Simulation summary

| Crystal | Space group | Theory | Result |
|---|---|---|---|
| Sr6Mn5O15 | R32 | r²SCAN+U | mean net atomic charge of Sr from Bader analysis 1.64 e; mean net atomic charge of Mn from Bader analysis 1.82 e; mean net atomic charge of O from Bader analysis -1.26 e |
| orthorhombic SbF$_{3}$ (antimony trifluoride) | Imm2, orthorhombic | r²SCAN+rVV10 | mean net atomic charge of Sb from Bader analysis 2.26 e; mean net atomic charge of F from Bader analysis -0.75 e |
| HgBeTe2 | I-42d | r²SCAN+rVV10 | mean net atomic charge of Hg from Bader analysis 0.17 e; mean net atomic charge of Be from Bader analysis 1.55 e; mean net atomic charge of Te from Bader analysis -0.86 e |
| triclinic C$_{8}$H$_{7}$CuIN$_{3}$ | P$\bar{1}$, triclinic | r²SCAN+rVV10 | mean net atomic charge of Cu from Bader analysis 0.62 e; mean net atomic charge of C from Bader analysis 0.36 e; mean net atomic charge of N from Bader analysis -1.31 e; mean net atomic charge of H from Bader analysis 0.15 e; mean net atomic charge of I from Bader analysis -0.60 e |
| orthorhombic Rb$_{2}$LiAlAs$_{2}$ | Ibam, orthorhombic | r²SCAN+rVV10 | mean net atomic charge of Rb from Bader analysis 0.72 e; mean net atomic charge of Li from Bader analysis 0.87 e; mean net atomic charge of Al from Bader analysis 1.97 e; mean net atomic charge of As from Bader analysis -2.14 e |
| orthorhombic Ba$_{2}$La$_{3}$Cr$_{3}$Ti$_{2}$O$_{15}$ | Cmmm, orthorhombic | r²SCAN+U | mean net atomic charge of Ba from Bader analysis 1.56 e; mean net atomic charge of La from Bader analysis 2.17 e; mean net atomic charge of Cr from Bader analysis 1.87 e; mean net atomic charge of Ti from Bader analysis 2.36 e; mean net atomic charge of O from Bader analysis -1.33 e |
| D1a WNi$_{4}$ | - | r2SCAN | mean net atomic charge of W from Bader analysis 0.84 e; mean net atomic charge of Ni from Bader analysis -0.21 e |
| rhombohedral LiGdPo$_{2}$ | R$\bar{3}$m, rhombohedral | r²SCAN+rVV10 | mean net atomic charge of Li from Bader analysis 0.90 e; mean net atomic charge of Gd from Bader analysis 1.68 e; mean net atomic charge of Po from Bader analysis -1.29 e |
| monoclinic La$_{3}$PtGe$_{3}$ | C2/m, monoclinic | r2SCAN | mean net atomic charge of La from Bader analysis 1.42 e; mean net atomic charge of Pt from Bader analysis -1.35 e; mean net atomic charge of Ge from Bader analysis -0.96 e |
| monoclinic Pd$_{4}$AgAu$_{3}$ | P2/m, monoclinic | r2SCAN | mean net atomic charge of Pd from Bader analysis 0.01 e; mean net atomic charge of Ag from Bader analysis 0.23 e; mean net atomic charge of Au from Bader analysis -0.09 e |
| monoclinic La$_{6}$Ir$_{2}$Te$_{3}$Se | C2/m, monoclinic | r²SCAN+rVV10 | mean net atomic charge of La from Bader analysis 1.54 e; mean net atomic charge of Ir from Bader analysis -1.99 e; mean net atomic charge of Te from Bader analysis -1.29 e; mean net atomic charge of Se from Bader analysis -1.39 e |
| V14Cr | P42/mnm | r2SCAN | mean net atomic charge of V from Bader analysis 0.07 e; mean net atomic charge of Cr from Bader analysis -0.97 e |
| Rb2CuAsO4 | P21/m | r2SCAN | mean net atomic charge of Rb from Bader analysis 0.87 e; mean net atomic charge of Cu from Bader analysis 0.57 e; mean net atomic charge of As from Bader analysis 2.73 e; mean net atomic charge of O from Bader analysis -1.26 e |
| monoclinic Ho$_{2}$NBr$_{3}$ | C2/m, monoclinic | r²SCAN+rVV10 | mean net atomic charge of Ho from Bader analysis 1.96 e; mean net atomic charge of N from Bader analysis -1.81 e; mean net atomic charge of Br from Bader analysis -0.71 e |
| CrP2O6 | C2/c | r²SCAN+U | mean net atomic charge of Cr from Bader analysis 1.55 e; mean net atomic charge of P from Bader analysis 3.89 e; mean net atomic charge of O from Bader analysis -1.55 e |
| orthorhombic Cs$_{2}$ZnSiS$_{4}$ | Fddd, orthorhombic | r²SCAN+rVV10 | mean net atomic charge of Cs from Bader analysis 0.84 e; mean net atomic charge of Zn from Bader analysis 0.91 e; mean net atomic charge of Si from Bader analysis 2.69 e; mean net atomic charge of S from Bader analysis -1.32 e |